First-principles data

When an interstitial boron atom in alpha-bismuth selenide is calculated with DD-RSH-CAM + a hydrogenic model with r2SCAN's band mass (remark: a lower state may be missing; spin-orbit coupling matters here, and is left out; this method missed its lab check), the (+1/0) defect level above the top of the valence band is 0.75 eV and the (+1/0) defect level below the bottom of the conduction band is 0.00 eV. When a vanadium atom occupying a titanium lattice site in anatase (titanium dioxide) (μ<sub>tot</sub>(q = +1) = 0 μB, μ<sub>tot</sub>(q = 0) = 1 μB) is calculated with DD-r2SCAN, the (+1/0) defect level above the top of the valence band is 2.19 eV and the (+1/0) defect level below the bottom of the conduction band is 1.78 eV. When the oxygen self-interstitial next to an interstitial hydrogen atom in m-hafnium oxide (μ<sub>tot</sub>(q = 0) = 1 μB, μ<sub>tot</sub>(q = -1) = 0 μB) is calculated with HISS (remark: one charge is never the lowest (negative U); this method missed its lab check), the (0/−1) defect level above the top of the valence band is 2.10 eV and the (0/−1) defect level below the bottom of the conduction band is 4.47 eV. When an interstitial copper atom in Al<sub>8</sub>As<sub>7</sub>Sb (space group F-43m) (alloy with an ordered atomic arrangement) is calculated with r2SCAN with HSE06 band edges + a hydrogenic model with r2SCAN's band mass (remark: a lower state may be missing; less sure for a partly filled d or f shell), the (+1/0) defect level above the top of the valence band is 1.62 eV and the (+1/0) defect level below the bottom of the conduction band is 0.03 eV. We ran DD-RSH-CAM on Fe on In's site in InAl3As4 (space group P-43m) (an ordered alloy) (remark: less sure for a partly filled d or f shell; this method missed its lab check) and found that its (0/−1) defect level above the top of the valence band is 0.71 eV and its (0/−1) defect level below the bottom of the conduction band is 1.54 eV. When an extra Ga atom in amorphous SiO2 of low density (mean over cells' lowest sites) is calculated with PBEsol on r2SCAN geometries (remark: not checked against measurements; the glass is a bond-switching model; inside a band), the (+2/+1) defect level above the top of the valence band is -0.58 eV. We ran HSE06 on interstitial Ti in InAl3P4 (space group P-43m) (an ordered alloy) (remark: a lower state may be missing; less sure for a partly filled d or f shell; the host's gap may be too narrow; this method missed its lab check) and found that its (+3/+2) defect level above the top of the valence band is 0.41 eV, its (+3/+2) defect level below the bottom of the conduction band is 1.99 eV, its (+2/+1) defect level above the top of the valence band is 0.97 eV and its (+2/+1) defect level below the bottom of the conduction band is 1.44 eV. When a gadolinium atom occupying a tin lattice site in ordered inverse spinel zinc orthostannate (space group P4<sub>1</sub>22) is calculated with DD-RSH-CAM (remark: a charge may not be stable; the carriers may be the host's own; the host's gap may be too wide; this method missed its lab check; 4f levels left out), the (+1/0) defect level above the top of the valence band is 1.85 eV and the (+1/0) defect level below the bottom of the conduction band is 2.93 eV. We ran HSE06 on Nb on Y's site in YAG (Y3Al5O12) (space group Ia-3d) (remark: less sure for a partly filled d or f shell; the host's gap may be too narrow) and found that its (+2/+1) defect level above the top of the valence band is 2.67 eV, its (+2/+1) defect level below the bottom of the conduction band is 3.62 eV, its (+1/0) defect level above the top of the valence band is 4.16 eV and its (+1/0) defect level below the bottom of the conduction band is 2.12 eV. We ran DD-RSH-CAM on a molybdenum atom occupying an aluminum lattice site in Al<sub>2</sub>AsSb (space group P-4m2) (alloy with an ordered atomic arrangement) (remark: spin-orbit coupling matters here, and is left out; less sure for a partly filled d or f shell; a charge may not be stable) and found that its (0/−1) defect level above the top of the valence band is 1.37 eV and its (0/−1) defect level below the bottom of the conduction band is 0.05 eV. When a lithium atom occupying a magnesium lattice site next to a boron atom occupying a magnesium lattice site in magnesium oxide (most favourable atomic arrangement for each defect charge) is calculated with HSE06 (remark: not checked against measurements), the (+1/0) defect level above the top of the valence band is 0.26 eV, the pressure dependence of the (+1/0) level above E<sub>V</sub>, d(E<sub>T</sub> − E<sub>V</sub>)/dP is -7 meV/GPa and the pressure coefficient of E<sub>C</sub> − ε(+1/0) is 72 meV/GPa. When S on O's site next to Sn on Si's site in α-quartz SiO2 (space group P3221) (in its lowest form at each charge) is calculated with HSE06 (remark: not checked against measurements), the (+1/0) defect level above the top of the valence band is 1.24 eV, the pressure dependence of the (+1/0) level above E<sub>V</sub>, d(E<sub>T</sub> − E<sub>V</sub>)/dP is 109 meV/GPa and the pressure coefficient of E<sub>C</sub> − ε(+1/0) is -4 meV/GPa. When O at an interstitial site in amorphous InGaZnO<sub>4</sub> formed by cooling at 270 K/ps (at a site where it rests at charge 0 as a peroxide ion, with O bonded to Ga at 2.05 Å, and O bonded to Zn at 1.98 Å, In at 2.28 Å, In at 2.29 Å) is calculated with r2SCAN (remark: a learned potential made the glass; not checked against measurements, and a related check on crystals missed; one site in one model), the (0/−2) defect level above the top of the valence band is 0.39 eV. We ran DD-r2SCAN on an interstitial hydrogen atom next to a carbon atom occupying an oxygen lattice site in alpha-alumina (spin magnetic moments of 1 and 0 μB in charge states +2 and +1, respectively, metastable in charge state +2) (remark: one charge is never the lowest (negative U)) and found that its (+2/+1) defect level above the top of the valence band is 3.01 eV and its (+2/+1) defect level below the bottom of the conduction band is 7.14 eV. We ran r2SCAN on a vacancy of Y in cubic Y2O3 (space group Ia-3) (on the Y site with 6 O neighbours at a mean 2.28 Å, net spin 0 μB at charge -1 and 1 μB at charge -2, in a metastable form at charge -1) (remark: one charge is never the lowest (negative U); a lower electronic state was found; the host itself traps this carrier about as well; this method missed its lab check) and found that its (−1/−2) defect level above the top of the valence band is 0.32 eV and its (−1/−2) defect level below the bottom of the conduction band is 4.35 eV. When an interstitial tungsten atom in cubic scandium oxide (space group Ia-3) is calculated with G₀W₀@r2SCAN + r2SCAN relaxation energies (remark: a lower state may be missing; spin-orbit coupling matters here, and is left out; less sure for a partly filled d or f shell; the host's gap may be too narrow; not converged with the cell's size; not checked against measurements), the (+1/0) defect level above the top of the valence band is 4.42 eV. When a vacancy of Pt beside an adatom of H in free-standing monolayer 1T-PtSe2 is calculated with r2SCAN+rVV10 + spin-orbit coupling (remark: the same atoms are lower as another defect; such values missed their lab check), the (+1/0) defect level above the top of the valence band is 0.44 eV, the (+1/0) defect level below the bottom of the conduction band is 0.96 eV and the (+1/0) transition level referenced to vacuum is -5.31 eV. We ran DD-RSH-CAM on an interstitial gold atom in Al<sub>7</sub>BN<sub>8</sub> (space group Cm) (alloy with an ordered atomic arrangement) (remark: a lower state may be missing; spin-orbit coupling matters here, and is left out; less sure for a partly filled d or f shell; a charge may not be stable; the carriers may be the host's own; this method missed its lab check) and found that its (−2/−3) defect level above the top of the valence band is 5.17 eV and its (−2/−3) defect level below the bottom of the conduction band is 0.72 eV. We ran HSE06 on a silver atom occupying a molybdenum lattice site in 2H-molybdenum diselenide (space group P6<sub>3</sub>/mmc) (remark: less sure for a partly filled d or f shell) and found that its (0/−1) defect level above the top of the valence band is 0.63 eV and its (0/−1) defect level below the bottom of the conduction band is 0.78 eV. When a substitutional selenium atom in germanium (most favourable atomic arrangement for each defect charge) is calculated with HSE06, the (+2/+1) defect level above the top of the valence band is 0.25 eV, the pressure dependence of the (+2/+1) level above E<sub>V</sub>, d(E<sub>T</sub> − E<sub>V</sub>)/dP is 8 meV/GPa and the pressure coefficient of E<sub>C</sub> − ε(+2/+1) is 43 meV/GPa. In experiments on Ge (Fd-3m), the defect level above the valence band is 0.22 eV (single crystal, for Se, Se+ level, double donor, Hall effect). When a bismuth atom occupying a magnesium lattice site in normal spinel magnesium aluminate is calculated with r2SCAN with HSE06 band edges (remark: spin-orbit coupling matters here, and is left out; an unsure finite-size correction; the carriers may be the host's own; a charge may not be stable; the host's gap may be too narrow), the (+3/+2) defect level above the top of the valence band is 0.68 eV and the (+3/+2) defect level below the bottom of the conduction band is 6.50 eV. When a fluorine atom occupying a nitrogen lattice site next to a beryllium atom occupying a gallium lattice site in gallium nitride (μ<sub>tot</sub>(q = 0) = 1 μB, μ<sub>tot</sub>(q = -1) = 0 μB) is calculated with HSE06 (remark: one charge is never the lowest (negative U)), the (0/−1) defect level above the top of the valence band is 2.69 eV and the (0/−1) defect level below the bottom of the conduction band is 0.52 eV. When In on Ge's site in Ge4Se3S (space group P-1) (an ordered alloy, on the 2i site with 1 S + 2 Se neighbours at a mean 2.53 Å) is calculated with DD-RSH-CAM (remark: a charge may not be stable; this method missed its lab check), the (+1/0) defect level above the top of the valence band is 0.37 eV, the (+1/0) defect level below the bottom of the conduction band is 1.04 eV, the (0/−1) defect level above the top of the valence band is 0.50 eV and the (0/−1) defect level below the bottom of the conduction band is 0.91 eV. When a boron atom occupying a tellurium lattice site in Bi<sub>3</sub>SbTe<sub>6</sub> (space group R-3m) (alloy with ordered site occupancy, 3a crystallographic site with 6 adjacent bismuth atoms, 3.26 Å away on average) is calculated with r2SCAN+rVV10 with HSE06 band edges (remark: spin-orbit coupling matters here, and is left out; an unsure finite-size correction; this method missed its lab check), the (+5/−3) defect level above the top of the valence band is 0.31 eV and the (+5/−3) defect level below the bottom of the conduction band is 0.39 eV. When Ta adatom on a freestanding 2H-WS<sub>2</sub> monolayer is calculated with dielectric-dependent range-separated hybrid r2SCAN (remark: a charge is only barely stable; such values missed their lab check), the (+2/+1) defect level above the top of the valence band is 0.00 eV, the (+2/+1) defect level below the bottom of the conduction band is 2.93 eV and the (+2/+1) transition level referenced to vacuum is -6.43 eV. When a manganese atom occupying a silicon lattice site in disilicon dinitride oxide (space group Cmc2<sub>1</sub>) (μ<sub>tot</sub>(q = 0) = 3 μB, μ<sub>tot</sub>(q = -1) = 4 μB) is calculated with HSE06, the (0/−1) defect level above the top of the valence band is 2.11 eV and the (0/−1) defect level below the bottom of the conduction band is 4.48 eV. We ran HISS on an interstitial hydrogen atom next to a sulfur atom occupying an oxygen lattice site in β-gallium oxide (3-fold Ga-coordinated O site, mean distance 1.91 Å, total magnetic moment 0 μB for q = +3 and 1 μB for q = +2) (remark: one charge is never the lowest (negative U); the pair isn't bound at some charges; this method missed its lab check) and found that its (+3/+2) defect level above the top of the valence band is 2.52 eV and its (+3/+2) defect level below the bottom of the conduction band is 2.87 eV. When a boron atom occupying a molybdenum lattice site in alpha-molybdenum trioxide is calculated with r2SCAN+rVV10 with HSE06 band edges (remark: the host's gap is unsure; the carriers probably lie mostly on the host's atoms), the (−1/−3) defect level above the top of the valence band is 2.55 eV and the (−1/−3) defect level below the bottom of the conduction band is 0.70 eV. When an interstitial ruthenium atom in MgSe<sub>2</sub>Zn (space group P-4m2) (alloy with an ordered atomic arrangement) is calculated with r2SCAN+rVV10 with HSE06 band edges (remark: a lower state may be missing; less sure for a partly filled d or f shell; a charge may not be stable; the host's gap may be too narrow), the (0/−1) defect level above the top of the valence band is 2.90 eV and the (0/−1) defect level below the bottom of the conduction band is 0.04 eV. When Si on N's site next to interstitial H in beta-Si3N4 (space group P63/m) (on the N site with 3 Si neighbours at a mean 1.73 Å, net spin 0 μB at charge +2 and 1 μB at charge +1, in a metastable form at charge +1) is calculated with HSE06 (remark: one charge is never the lowest (negative U); the pair isn't bound at some charges), the (+2/+1) defect level above the top of the valence band is 2.97 eV and the (+2/+1) defect level below the bottom of the conduction band is 2.80 eV. We ran DD-RSH-CAM on Re on Al's site in GaAl7N8 (space group Cm) (an ordered alloy, on the 4b site with 4 N neighbours at a mean 1.89 Å) (remark: spin-orbit coupling matters here, and is left out; less sure for a partly filled d or f shell; a charge may not be stable) and found that its (−1/−2) defect level above the top of the valence band is 5.93 eV and its (−1/−2) defect level below the bottom of the conduction band is 0.06 eV. When a sodium atom occupying an aluminum lattice site in Al<sub>7</sub>InN<sub>8</sub> (space group Cm) (alloy with ordered site occupancy, 2a crystallographic site with 4 adjacent nitrogen atoms, 1.91 Å away on average) is calculated with DD-RSH-CAM, the (+1/0) defect level above the top of the valence band is 1.13 eV, the (+1/0) defect level below the bottom of the conduction band is 4.08 eV, the (0/−1) defect level above the top of the valence band is 1.72 eV and the (0/−1) defect level below the bottom of the conduction band is 3.50 eV.